At the r²SCAN level, MnBiO (R-3m) shows a net moment of 1.33 μB per atom.

According to r²SCAN+D3(BJ), As3SbSTe5 (R3m) has a volume of 27.3 Å³ per atom.